Computed values

formula, symmetry, case, functional, remark, result
trigonal Ga₂AlAs₂Bi, "P3m1, No. 156", fixed Ga₂AlAs₂Sb cell, GAM, -, shear modulus (VRH average) 27.75 GPa; polycrystalline Young's modulus (Hill) 70.99 GPa; elastic stiffness coefficient c11 90.88 GPa; elastic stiffness coefficient c12 37.54 GPa; elastic stiffness coefficient c13 28.06 GPa; elastic stiffness coefficient c33 113.8 GPa
monoclinic Co₅AuAgIn₅, "Cm, No. 8", -, SevenNet-l3i5 (machine-learned potential), -, shear modulus (VRH average) 31.04 GPa; polycrystalline Young's modulus (Hill) 84.11 GPa; VRH Poisson's ratio 0.355; longitudinal sound velocity vl (polycrystalline) 3.979 km s⁻¹; polycrystalline transverse sound velocity 1.887 km s⁻¹; Debye characteristic temperature from elastic data 238.4 K
Mn4FePtPd4, P4mm, -, MACE-MPA-0 (machine-learned potential), not the ground state; doubtful: it relaxed to a cell whose proportions differ from the given one's by over 8%, shear modulus (VRH average) 34.14 GPa; polycrystalline Young's modulus (Hill) 94.66 GPa; elastic stiffness coefficient c11 141.1 GPa; elastic stiffness coefficient c12 132.2 GPa; elastic stiffness coefficient c13 142.5 GPa; elastic stiffness coefficient c33 167.2 GPa
tetragonal HfGeN₂O, "I4mm, No. 107", -, GGA-PBEsol, -, shear modulus (VRH average) 33.15 GPa; polycrystalline Young's modulus (Hill) 92.58 GPa; elastic stiffness coefficient c11 168.9 GPa; elastic stiffness coefficient c12 162.1 GPa; elastic stiffness coefficient c13 96.82 GPa; elastic stiffness coefficient c33 300.7 GPa
rhombohedral Sr₂AuO₂I, "R3̄m, No. 166", -, r²SCAN, -, shear modulus (VRH average) 18.17 GPa; polycrystalline Young's modulus (Hill) 48.52 GPa; elastic stiffness coefficient c11 81.54 GPa; elastic stiffness coefficient c12 40.83 GPa; elastic stiffness coefficient c13 28.71 GPa
Ba2PdS, R-3m, -, MACE-MPA-0 (machine-learned potential), -, shear modulus (VRH average) 14.24 GPa; polycrystalline Young's modulus (Hill) 36.70 GPa; elastic stiffness coefficient c11 47.18 GPa; elastic stiffness coefficient c12 16.84 GPa; elastic stiffness coefficient c13 21.05 GPa; elastic stiffness coefficient c33 48.33 GPa
PbCu3Te2Se2, Fmm2, -, SevenNet-l3i5 (machine-learned potential), -, shear modulus (VRH average) 5.18 GPa; polycrystalline Young's modulus (Hill) 14.99 GPa; VRH Poisson's ratio 0.446; longitudinal sound velocity vl (polycrystalline) 2.879 km s⁻¹; polycrystalline transverse sound velocity 0.899 km s⁻¹; Debye characteristic temperature from elastic data 102.6 K
tetragonal CaCrCoC₂, "I4̄m2, No. 119", -, PET-OMat-S (machine-learned potential), -, shear modulus (VRH average) 52.04 GPa; polycrystalline Young's modulus (Hill) 133.7 GPa; elastic stiffness coefficient c11 262.1 GPa; elastic stiffness coefficient c12 49.44 GPa; elastic stiffness coefficient c13 48.34 GPa; elastic stiffness coefficient c33 147.3 GPa
orthorhombic Pt₆Co₅Si, "Cmmm, No. 65", -, PET-OMat-S (machine-learned potential), -, shear modulus (VRH average) 80.76 GPa; polycrystalline Young's modulus (Hill) 212.0 GPa; VRH Poisson's ratio 0.312; longitudinal sound velocity vl (polycrystalline) 4.403 km s⁻¹; polycrystalline transverse sound velocity 2.300 km s⁻¹; Debye characteristic temperature from elastic data 321.4 K
trigonal ZnHgSeTe, "P3m1, No. 156", -, Stillinger-Weber (force field), -, shear modulus (VRH average) 18.22 GPa; polycrystalline Young's modulus (Hill) 48.93 GPa; elastic stiffness coefficient c11 77.69 GPa; elastic stiffness coefficient c12 39.70 GPa; elastic stiffness coefficient c13 37.51 GPa; elastic stiffness coefficient c33 81.94 GPa
rhombohedral Ga₂B₂P₃Sb, "R3m, No. 160", -, PET-MAD-S 1.6 (machine-learned potential), -, shear modulus (VRH average) 69.58 GPa; polycrystalline Young's modulus (Hill) 169.9 GPa; elastic stiffness coefficient c11 202.1 GPa; elastic stiffness coefficient c12 55.68 GPa; elastic stiffness coefficient c13 39.73 GPa; elastic stiffness coefficient c33 240.1 GPa
monoclinic W₃Ta₇, "C2/m, No. 12", -, PET-MAD-S 1.6 (machine-learned potential), -, shear modulus (VRH average) 46.15 GPa; polycrystalline Young's modulus (Hill) 126.5 GPa; VRH Poisson's ratio 0.370; longitudinal sound velocity vl (polycrystalline) 3.586 km s⁻¹; polycrystalline transverse sound velocity 1.627 km s⁻¹; Debye characteristic temperature from elastic data 211.1 K